Compound; Case; Method; Remark; Result
chlorine-passivated (2×1) reconstruction of the silicon (001) surface, outside the reaction site; reaction SiHCl3(g) → SiHCl2* + Cl* (dissociative adsorption) at the two atoms of one dimer (bare Si and bare Si), 2.36 nm² surface cell; HSE06-D3(BJ)//r2SCAN+rVV10 with a ωB97M-V cluster correction; r2SCAN+rVV10 missed its lab check on barriers; "activation energy from the adsorbed state 0.40 eV; TS energy vs. separated reactants -0.36 eV; reverse barrier height Eb,rev 1.88 eV; overall activation energy, largest rise from any state to a later one 0.40 eV"
OH-terminated α-cristobalite SiO₂(101), 4.9 single SiOH/nm²; "reaction O-BCl2* + H2O + H2O → O-BCl(OH)* + HCl + H2O (co-reactant's ligand exchange; following O-H* + BCl3 → O-BCl2* + HCl; the grafted B is bonded to one O of the surface), 1.63 nm² surface cell"; ωB97M-V//r2SCAN+rVV10; r2SCAN+rVV10 missed its lab check on barriers; "activation energy from the adsorbed state 0.33 eV; TS energy vs. separated reactants -1.26 eV; backward barrier from the adsorbed products 0.12 eV; max(Ej − Ei) over all states i and later states j of the reaction path, including the desorbed state 1.08 eV"